- CdAlAsSe (space group R3m): r²SCAN and r²SCAN+rVV10 (remark: signs depend on the cell's orientation) electro-optic coefficient r33 -2.51 pm/V, electro-optic coefficient r22 1.71 pm/V, electro-optic coefficient r51 1.58 pm/V, electro-optic coefficient r13 1.23 pm/V
- Al2 Ca1 O16 Si6 (space group P1): r²SCAN (remark: signs depend on the cell's orientation) electro-optic coefficient r22 -0.87 pm/V, electro-optic coefficient r31 -0.77 pm/V, electro-optic coefficient r32 -0.49 pm/V, electro-optic coefficient r13 0.41 pm/V, electro-optic coefficient r41 0.20 pm/V, electro-optic coefficient r51 0.20 pm/V
- calcium bismuth zirconium oxide (CaBi2ZrO6) (space group R3): r²SCAN (remark: signs depend on the cell's orientation) electro-optic coefficient r33 -12.9 pm/V, electro-optic coefficient r13 -11.4 pm/V, electro-optic coefficient r51 -9.53 pm/V, electro-optic coefficient r22 -6.43 pm/V, electro-optic coefficient r41 -4.13 pm/V, electro-optic coefficient r11 -3.70 pm/V
- As3 Ga5 S3 (space group Pmm2): r²SCAN (remark: signs depend on the cell's orientation) electro-optic coefficient r51 -2.14 pm/V, electro-optic coefficient r23 2.04 pm/V, electro-optic coefficient r42 2.00 pm/V, electro-optic coefficient r13 -1.88 pm/V, electro-optic coefficient r33 -0.15 pm/V
- Ag1 Al1 Se1 Te1 (space group I212121): r²SCAN and r²SCAN+rVV10 (remark: signs depend on the cell's orientation) electro-optic coefficient r41 -2.89 pm/V, electro-optic coefficient r52 -2.44 pm/V, electro-optic coefficient r63 -2.35 pm/V
- As1 O7 P2 (space group P1): r²SCAN (remark: signs depend on the cell's orientation) electro-optic coefficient r32 1.22 pm/V, electro-optic coefficient r41 -0.72 pm/V, electro-optic coefficient r63 -0.68 pm/V, electro-optic coefficient r52 -0.37 pm/V, electro-optic coefficient r22 0.34 pm/V, electro-optic coefficient r12 0.07 pm/V
- As1 B1 O5 Pb1 (space group P31): r²SCAN (remark: signs depend on the cell's orientation) electro-optic coefficient r33 -1.55 pm/V, electro-optic coefficient r22 0.83 pm/V, electro-optic coefficient r11 -0.65 pm/V, electro-optic coefficient r41 0.30 pm/V, electro-optic coefficient r51 0.21 pm/V, electro-optic coefficient r13 -0.06 pm/V
- Cu3 Nb1 S3 Se1 (space group R3m): r²SCAN (remark: signs depend on the cell's orientation) electro-optic coefficient r33 -0.76 pm/V, electro-optic coefficient r13 0.71 pm/V, electro-optic coefficient r51 0.64 pm/V, electro-optic coefficient r22 0.45 pm/V